SCAN predicts that LiAgF (P2/m) (1 + 1 superlattice) has a density of states within about 0.4 eV of the Fermi level of 0.087 states/eV per atom.